Computed values

The reaction Hf(NMe2)4 → Hf(NMe2)3* + NMe2* (dissociative adsorption) on bare wurtzite ZnO(10-10) (1.34 nm² cell) was studied in r2SCAN+rVV10 (remark: crowded by its periodic images; the saddle covers only a later part of the step), where its Bader charge of the reacting Zn atom at the transition state equals 1.22 e, its Bader charge of the reacting O atom at the transition state equals -1.31 e, its Bader charge of the reacting Hf atom at the transition state equals 2.53 e and its Bader charge of the reacting N atom at the transition state equals -1.18 e.